| Compound | Symmetry | Theory | Result |
|---|---|---|---|
| PbBi2Te2Se2 | P2/m | r²SCAN+rVV10 | average volume per atom 32.1 Å³ per atom |
| strontium metaniobate | P-31m | PBEsol | second-order elastic constant C44 37.59 GPa; max. Γ phonon freq. (computed cell) 729.5 cm⁻¹; Voigt-Reuss-Hill Poisson ratio ν_VRH 0.315; longitudinal wave speed c_L in a polycrystal 5.732 km/s; polycrystalline shear wave velocity 2.978 km/s; Debye temperature from elastic wave velocities 409.5 K |